a-Si3N4 surface at coverages of 4.3 nm⁻² for F and 4.3 nm⁻² for NH, reaction F* + Hf(NEtMe)4 → NEtMe* + HfF(NEtMe)3 (Hf(NEtMe)4 = tetrakis(ethylmethylamido)hafnium), 1.16 nm² cell by ωB97M-V//r2SCAN+rVV10 (remark: not checked against measurements; its edge-sharing tetrahedra may be unusually reactive; one patch of a glass that a learned potential made; the slab has a lower form) -> E(adsorbed products) − E(separated reactants) -1.55 eV, energy of the separated products relative to the separated reactants -0.51 eV, energy cost of desorbing the volatile by-product 1.03 eV
TiN(100) (clean surface), reaction [C4H3S]* + Mo(CO)6 → [C4H3S]Mo(CO)5* + CO at a full inhibitor layer of thiophene (bound by thiophene → C4H3S* + ½ H2; 3.9 per nm²), less one molecule per cell,, 1.78 nm² cell by r2SCAN+rVV10 (remark: not checked against measurements) -> energy of the separated products relative to the separated reactants 0.40 eV
bare amorphous Al2O3, reaction [C6H6N]* + HfCl4 → Cl* + [C6H6N]HfCl3 at a full inhibitor layer of aniline (bound by aniline → C6H6N* + H*; 2.7 per nm²), 1.11 nm² cell by r2SCAN+rVV10 (remark: not checked against measurements; one patch of a glass that a learned potential made) -> energy of the separated products relative to the separated reactants 0.31 eV
clean (111) surface of copper, reaction Ru(EtCp)(NC4H4) → C11H12NRu* + H* (by C-H scission; Ru(EtCp)(NC4H4) = (ethylcyclopentadienyl)(pyrrolyl)ruthenium) at a full inhibitor layer of aniline (bound by aniline → C6H6N* + ½ H2; 5.4 per nm²), less one molecule per cell,, 1.48 nm² cell by r2SCAN+rVV10 (remark: not checked against measurements) -> E(adsorbed products) − E(separated reactants) 1.00 eV
amorphous WO3 with 4.1 OH per nm² (a model of tungsten's native oxide), carrying the product of Mo(C6H6)2 → Mo(C6H6)* + C6H6, reaction Mo(C6H6)* + H2 → MoH(C6H6)* + H* (with that H on an atom that held the fragment), 1.46 nm² cell by optB88-vdW//r2SCAN+rVV10 (remark: not checked against measurements; one patch of a glass that a learned potential made; the precursor's own reaction is doubtful) -> E(adsorbed products) − E(separated reactants) 0.30 eV
W(110), with half a layer of O in threefold hollows (2×1), reaction RuO4 → RuO3* + O*, 1.13 nm² cell by rev-vdW-DF2//r2SCAN+rVV10 (remark: not checked against measurements; other bonds change too) -> E(adsorbed products) − E(separated reactants) -6.44 eV
bare Pt(111), reaction Ru(tmm)(CO)3 → Ru(tmm)(CO)2* + CO* (Ru(tmm)(CO)3 = tricarbonyl(trimethylenemethane)ruthenium) at a full inhibitor layer of acetic acid (bound by AcOH → C2H3O2* + ½ H2; 7.2 per nm²), less one molecule per cell,, 1.67 nm² cell by optB88-vdW//r2SCAN+rVV10 (remark: not checked against measurements; a spectator ligand has slipped on or left its metal; a surface atom is drawn up, over an unknown barrier; includes a rearrangement of the surface; the inhibitors move aside, over an unknown barrier) -> E(adsorbed products) − E(separated reactants) 1.52 eV
(101)-oriented α-cristobalite SiO2 capped with 4.9 NH2 per nm² of surface, reaction N-H* + MoOCl4 → N-MoOCl3* + HCl, 1.63 nm² cell by optB88-vdW//r2SCAN+rVV10 (remark: not checked against measurements; the adsorbed by-product has given its proton to another atom; the slab has a lower form; the surface is metastable, as it has a lower form) -> E(adsorbed products) − E(separated reactants) -1.36 eV, energy cost of desorbing the volatile by-product 0.94 eV
OH-terminated a-MoO3 (4.1 OH/nm²) as a model for molybdenum native oxide, reaction [C6H5N]H* + Ru(EtCp)2 → [C6H5N]Ru(EtCp)* + EtCpH (Ru(EtCp)2 = bis(ethylcyclopentadienyl)ruthenium) at a full inhibitor layer of aniline (bound by aniline + OH* → C6H6N* + H2O; 2.7 per nm²), less one molecule per cell,, 1.46 nm² cell by r2SCAN+rVV10 (remark: not checked against measurements; one patch of a glass that a learned potential made; other bonds change too) -> energy of the separated products relative to the separated reactants -0.23 eV
a-HfO2 (6.7 OH/nm²), reaction O-H* + SiMe2(nOct)(NMe2) → O-SiMe2(nOct)* + HNMe2 (SiMe2(nOct)(NMe2) = (dimethylamino)dimethyl(octyl)silane), 2.39 nm² cell by r2SCAN+rVV10 (remark: not checked against measurements; one patch of a glass that a learned potential made) -> E(adsorbed products) − E(separated reactants) -1.91 eV, energy of the separated products relative to the separated reactants -1.24 eV, energy cost of desorbing the volatile by-product 0.67 eV
Si0.5Ge0.5(100)-(2×1) slab with one Cl adsorbed on each atom of the surface dimers, reaction Cl* + PH2(tBu) → PH(tBu)* + HCl (PH2(tBu) = (tert-butyl)phosphine), 1.22 nm² cell by optB88-vdW//r2SCAN+rVV10 (remark: not checked against measurements; one random arrangement of the alloy) -> energy of the separated products relative to the separated reactants 0.01 eV
hydroxylated monoclinic ZrO2 (-111) surface with a bridging OH density of 4.5 nm⁻², reaction O-H* + Ru(acac)3 → O-Ru(acac)2* + Hacac (Ru(acac)3 = tris(acetylacetonato)ruthenium), 1.33 nm² cell by HSE06-D3(BJ)//r2SCAN+rVV10 (remark: not checked against measurements) -> E(adsorbed products) − E(separated reactants) -1.62 eV, energy of the separated products relative to the separated reactants 0.14 eV, E(separated products) − E(separated reactants), with the surface annealed -1.29 eV, energy cost of desorbing the volatile by-product 1.76 eV
bare Ru(0001), reaction Ru(tmm)(CO)3 → Ru(tmm)(CO)2* + CO* (Ru(tmm)(CO)3 = tricarbonyl(trimethylenemethane)ruthenium) at a full inhibitor layer of 1-hexene (bound by BuCHCH2 → C6H11* + ½ H2; 4.4 per nm²), 1.57 nm² cell by r2SCAN+rVV10 (remark: not checked against measurements; the inhibitors move aside, over an unknown barrier) -> E(adsorbed products) − E(separated reactants) -0.23 eV
Ge(100)-(2×1), with one H on each dimer atom, reaction Ge-H* + MoOCl4 → Ge-Cl* + MoHOCl3, 1.28 nm² cell by HSE06-D3(BJ)//r2SCAN+rVV10 with a ωB97M-V cluster correction (remark: not checked against measurements) -> E(adsorbed products) − E(separated reactants) -0.94 eV, energy of the separated products relative to the separated reactants -0.38 eV, energy cost of desorbing the volatile by-product 0.56 eV
bare Mo(110), reaction Mo(MeCp)(CO)2(NO) → O* + C8H7MoNO2* (Mo(MeCp)(CO)2(NO) = dicarbonyl(methylcyclopentadienyl)(nitrosyl)molybdenum) at a full inhibitor layer of aniline (bound by aniline → C6H6N* + ½ H2; 2.6 per nm²), 1.54 nm² cell by rev-vdW-DF2//r2SCAN+rVV10 (remark: not checked against measurements; a spectator ligand has slipped on or left its metal; other bonds change too; the inhibitors move aside, over an unknown barrier) -> E(adsorbed products) − E(separated reactants) -1.19 eV
distorted bare cubic TaN(100) surface, reaction MoO2(acac)2 → C10H13MoO6* + H* (by C-H scission, with the H going to the surface's N; MoO2(acac)2 = bis(acetylacetonato)dioxomolybdenum), 1.54 nm² cell by r2SCAN+rVV10 (remark: not checked against measurements; a structure isn't fully relaxed; other bonds change too; the ideal slab's distortion is peculiar to this cell) -> E(adsorbed products) − E(separated reactants) -7.98 eV
Si(100)-(2×1), with one H on each dimer atom, carrying the product of Si-H* + MoO2Cl2 → Si-MoO2Cl* + HCl (with one of its O inserted into a bond of the surface), reaction MoOCl(μ-O)* + H2 → MoHO(μ-O)* + HCl, 1.18 nm² cell by HSE06-D3(BJ)//r2SCAN+rVV10 (remark: not checked against measurements; a structure isn't fully relaxed; the precursor's own reaction is doubtful) -> E(adsorbed products) − E(separated reactants) 0.88 eV, energy of the separated products relative to the separated reactants 1.43 eV
bare (010) surface plane of NiSi (Pnma indexing, shortest cell edge along b), reaction Hf(NMe2)4 → C8H23HfN4* + H* (by C-H scission; Hf(NMe2)4 = tetrakis(dimethylamido)hafnium) at a full inhibitor layer of butanethiol (bound by BuSH → C4H9S* + H*; 4.4 per nm²), 1.13 nm² cell by rev-vdW-DF2//r2SCAN+rVV10 (remark: not checked against measurements; a product has no bond to the surface, and might desorb; the slab has a lower form) -> E(adsorbed products) − E(separated reactants) 1.10 eV
clean (0001) surface of cobalt, reaction HfCpCl3 → Hf(C5H5)Cl2* + Cl* (HfCpCl3 = trichloro(cyclopentadienyl)hafnium), 0.84 nm² cell by optB88-vdW//r2SCAN+rVV10 (remark: not checked against measurements) -> E(adsorbed products) − E(separated reactants) -1.96 eV
hydroxylated wurtzite ZnO(0001), with 5.6 bridging OH per nm², reaction C3H9OSi* + H* → C3H10OSi at a full inhibitor layer of (dimethylamino)trimethylsilane (bound by SiMe3(NMe2) + H* → SiC3H9* + C2H7N; 2.8 per nm²), 1.44 nm² cell by r2SCAN+rVV10 (remark: this method missed its lab check on layers' densities and losses; the polar slab has an unscreened field) -> energy of reaction to the adsorbed products 1.19 eV, ΔE_rxn (separated products) 2.76 eV, energy cost of desorbing the volatile by-product 1.57 eV
OH-terminated wz-CoO(0001), 5.7 bridge-bonded OH per nm², a model for cobalt's native oxide, reaction O-H* + Hf(NMe2)4 → O-Hf(NMe2)3* + HNMe2 (Hf(NMe2)4 = tetrakis(dimethylamido)hafnium) at a full inhibitor layer of bis(dimethylamino)dimethylsilane (bound by SiMe2(NMe2)2 + H* → SiC4H12N* + C2H7N; 2.8 per nm²), less one molecule per cell,, 1.40 nm² cell by optB88-vdW//r2SCAN+rVV10 (remark: not checked against measurements; this method nearly closes the oxide's gap) -> E(adsorbed products) − E(separated reactants) -0.72 eV, energy of the separated products relative to the separated reactants -0.47 eV
bare Rh(111), reaction C5H14NSi* → CH2* + C4H12NSi* at a full inhibitor layer of (dimethylamino)trimethylsilane (bound by SiMe3(NMe2) → SiC5H14N* + ½ H2; 2.0 per nm²), 0.99 nm² cell by RPBE//r2SCAN+rVV10 (remark: r2SCAN+rVV10 missed its lab check on layers' densities and losses; its electronic state is in doubt; r2SCAN+rVV10's magnetism here may be an artefact; the products may lie far above their lowest places) -> energy of reaction to the adsorbed products -0.12 eV